HSE06 on r²SCAN geometries predicts that a single interstitial Ti atom in a-LaAlO3 (Fermi level at mid-gap) (remark: not checked against measurements; a learned potential made the glass) has a charge state with the lowest formation energy of 4 e.

HSE06 on r²SCAN geometries predicts that Cd_Si at the 30° Shockley partial in cubic Si (Fd-3m, no. 227) (Burgers vector 1/6⟨112⟩, line along ⟨110⟩, glide plane (111), core structure: glide set, with its core atoms paired along the line, one defect per 15.4 Å of line) (remark: not checked against measurements) has a most stable charge state at the dislocation core with the Fermi level at mid-gap of 0.00 e, a most stable charge state in the bulk with the Fermi level at mid-gap of -1 e, a charge transition level ε(0/-1) at the dislocation core, relative to the bulk VBM of 0.79 eV, a charge transition level ε(+1/0) in the bulk, relative to the VBM of 0.20 eV, a charge transition level ε(0/-1) in the bulk, relative to the VBM of 0.47 eV and a charge transition level ε(-1/-2) in the bulk, relative to the VBM of 0.83 eV.

DFT (r2SCAN) gives the Ag interstitial defect in hydrogenated a-C with 36 at.% H (Fermi level at mid-gap) (remark: not checked against measurements; the glass is a bond-switching model; charge or spin leaves the guest in some cells) a charge state with the lowest formation energy of 0.00 e.

DFT (r2SCAN) predicts that an extra La atom in amorphous GeO2 (Fermi level at mid-gap) (remark: not checked against measurements; a learned potential made the glass) has a charge state with the lowest formation energy of 1 e.

HSE06 on r²SCAN geometries gives Pb on Ge's site at the 90° Shockley partial in Ge (Fd-3m) (Burgers vector 1/6⟨112⟩, line along ⟨110⟩, glide plane (111), core structure: glide set, with the double-period reconstruction, one defect per 16.1 Å of line) (remark: not checked against measurements; an electronic state is unsure) a most stable charge state at the dislocation core with the Fermi level at mid-gap of 0.00 e and a most stable charge state in the bulk with the Fermi level at mid-gap of 0.00 e.

PBEsol on r²SCAN geometries predicts that a single interstitial Ga atom in a-TiO2 (Fermi level at mid-gap) (remark: not checked against measurements; a learned potential made the glass) has a charge state with the lowest formation energy of 3 e.

r²SCAN+rVV10 on r²SCAN geometries gives an extra Rh atom in amorphous Y2Si2O7 (Fermi level at mid-gap) (remark: not checked against measurements; a learned potential made the glass) a charge state with the lowest formation energy of 1 e.

PBEsol on r²SCAN geometries gives a single interstitial Sr atom in a-AlN (Fermi level at mid-gap) (remark: not checked against measurements; a learned potential made the glass) a charge state with the lowest formation energy of 2 e.

HSE06 on r²SCAN geometries predicts that Be_i at the As-terminated core of the 30° Shockley partial in cubic GaAs (F-43m, no. 216) (Burgers vector 1/6⟨112⟩, line along ⟨110⟩, glide plane (111), core structure: glide set, with its core atoms paired along the line, one defect per 16.0 Å of line) (remark: not checked against measurements) has a most stable charge state at the dislocation core with the Fermi level at mid-gap of 0.00 e, a most stable charge state in the bulk with the Fermi level at mid-gap of 2 e and a charge transition level ε(+2/0) in the bulk, relative to the VBM of 0.76 eV.

HSE06 on r²SCAN geometries gives an extra W atom in organosilicate glass (SiCOH) with CH2 as a quarter of its bridges (Fermi level at mid-gap) (remark: not checked against measurements; the glass is a bond-switching model; no lower charge was tried) a charge state with the lowest formation energy of 0.00 e.